{"compound": "melt-quenched amorphous InGaZnO4 (quench rate 270 K/ps)", "system": "Zn atom (neighbours O at 1.91 and 1.94 Å; H at 1.55 Å; nearest metal Zn at 2.95 Å; 1.55 Å from the defect) at an O vacancy with one H 2.1 Å away (charge -1; as H on metal; the missing O was bonded to 1 Ga and 3 Zn; the metals nearest to the vacant site are Ga at 1.7 Å, Zn at 1.8 Å, Zn at 2.0 Å, Zn at 2.6 Å and Zn at 2.7 Å)", "method": "LAK on r2SCAN geometries", "remark": "such values missed their lab check; a learned potential made the glass; it may ionize in a larger cell; metals trap two of the electrons, and in HSE06 such forms are almost never as stable as charge +1; includes a lasting rearrangement of the glass", "⁶⁷Zn C_Q [MHz]": 54.1, "electric-field-gradient (EFG) asymmetry η": 0.43}
{"compound": "first intermediate in Si–O bond rupture by aqueous HF2⁻ attack on a SiF3–OSiH3 cluster representing SiO2", "system": "no further explicit waters, etchant at 1 mol/L, associative path; at this point: adduct", "method": "ωB97M-V/SMD//B3LYP-D4", "Wiberg bond index of the Si–O bond to the leaving group": 0.64, "IAO-derived charge of the silicon center [e]": 2.06, "IAO atomic charge on the departing O atom [e]": -0.99}
{"compound": "monoclinic HfO2", "space_group": "#14", "system": "Sc_Hf-Cu_i complex, charge -1, spin 1/2, about C1 symmetry, nucleus: O with 4 Hf at 2.09 to 2.30 Å and 1 Cu at 2.27 Å, 2.27 Å from the atom with the most spin", "method": "r2SCAN on HSE06 geometries", "remark": "this charge is never the stable one; in a test radical the isotropic part was over 25% off the all-electron value", "isotropic part of the ¹⁷O hyperfine tensor [MHz]": -56.9, "anisotropic ¹⁷O hyperfine coupling constant b (A∥ = a + 2b) [MHz]": -10.4}
{"compound": "isolated Cl atom adsorbed on the basal plane of single-layer 1T-ZrS2", "method": "GGA-PBEsol", "remark": "the same calculation in r2SCAN+rVV10 missed its lab check on barriers", "minimum activation energy for surface diffusion by hopping [eV]": 0.406}
{"compound": "reaction HI* → H* + I* on Mo(110) precovered with 1.1 PhMe per nm²", "system": "1.75 nm² cell", "method": "RPBE//rev-vdW-DF2", "remark": "any barrier to entering the layer is left out", "transition-state level on the energy profile, with the gas-phase reactant as zero [eV]": -0.16}
{"compound": "bare W(110)", "system": "C atom (in C8H10O2Ru; bonded to 3 H and C; one of 2 alike) of the adsorbed product of the step Ru(dmbd)(CO)3 → Ru(dmbd)(CO)2* + CO* (dmbd = 2,3-dimethylbutadiene), coverage 0.88 per nm²", "method": "r2SCAN+rVV10", "remark": "the product may have lower forms", "min. C-H bond distance [Å]": 1.09, "longest C–H bond length [Å]": 1.10, "r(C-C) [Å]": 1.50, "vertical position with respect to the top non-H surface atom prior to adsorption [Å]": 3.7}
{"compound": "substitutional O on the C sublattice with added H, close to the interface of SiO2 on 4H-SiC(11-20)", "system": "2.5 Å into the 4H-SiC from interface 1", "method": "HSE", "remark": "one site in one model; not checked against measurements", "energy of the passivation reaction with atoms taken from or returned to H2 molecules, for a Fermi level in the middle of the 4H-SiC band gap (negative when exothermic) [eV]": -0.68}
{"compound": "InP", "space_group": "F-43m", "system": "ordered alloy with Al on 1 of 8 In sites, neutral In7AlP8 cell of symmetry F-43m, in tension along [111], other stresses relaxed", "method": "RPBE", "true stress in tension at 1% strain [GPa]": 1.00, "true stress in tension at 2.5% strain [GPa]": 2.47, "true stress in tension at 5% strain [GPa]": 4.77, "true stress in tension at 7.5% strain [GPa]": 6.79, "true stress in tension at 10% strain [GPa]": 8.39, "true stress in tension at 12.5% strain [GPa]": 9.46}